According to PBE0, Pb(Te) (6-fold site) in O9Te4 [R-3] (site fraction 1/8) has a theoretical largest energy gap near the Fermi level of 2.052 eV, a theoretical energy separation between the highest filled and lowest empty states of 0.904 eV, a net μ_spin per cell of 1.987 μB and a largest atomic spin magnetic moment of 0.217 μB.
At the DFT (LDA) level, ordered Cs0.75Rb0.25MgP [I4mm] (remark: doubtful: it includes the strain energy of another functional's geometry) shows a formation energy of -0.69 eV atom⁻¹.
According to DFT-PBEsol, a (100)-oriented Ag2HgI2S surface [Cmc21] (13.6 Å thick film) has an ionisation energy of 5.62 eV.
At the DFT-PBEsol level, V(Y)^{×} in a sheet of I6InY (32-atom supercell, referenced to the pure elements) shows a formation enthalpy of 7.95 eV.
At the DFT (r2SCAN) level, Ag3In8Zn [Pm-3m] shows a theoretical electronic band gap of 0.00 eV.
According to DFT-PBEsol, CuO14S2ScTe2Y [P1] has a net magnetic moment μ of 0.05 μ_B/atom.
At the r2SCAN+D3(BJ) level, Sb(Se) (site 2 of 2) in ordered CuAlS0.5Se1.5 [C2] (site fraction 1/18) shows a theoretical largest energy gap near the Fermi level of 1.259 eV and a theoretical energy separation between the highest filled and lowest empty states of 0.248 eV.
According to MACE-MPA-0 (machine-learned potential), Ba2CaSr6 [C2/m] has a Voigt–Reuss–Hill shear modulus of 6.01 GPa, a Young's modulus (Voigt–Reuss–Hill average) of 15.58 GPa, a ν_VRH of 0.297, a polycrystalline longitudinal elastic wave velocity v_l of 2.718 km s⁻¹, a polycrystalline shear wave velocity of 1.461 km s⁻¹ and a Debye temperature from elastic constants of 127.6 K.
According to rVV10, P(S) (site 3 of 4) in Nb2S8TaW [P-6m2] (site fraction 1/32) has an electronic density of states near the Fermi level (within about 0.4 eV) of 0.543 states/eV per atom.
According to HSEsol, a (110)-oriented MnTi2Zr surface [P4/mmm] (8.5 Å thick film) has a theoretical electronic band gap of 0.00 eV.
According to r2SCAN+rVV10, a (010)-oriented ClHfSe2Tl surface [P21/m] (11.3 Å thick film) has a surface energy γ of 0.49 J/m².
At the DFT (r2SCAN) level, a neutral H interstitial in Hf6PdIn2 [P-62m] (27-atom cell, from the pure elements) shows a formation enthalpy of -0.78 eV.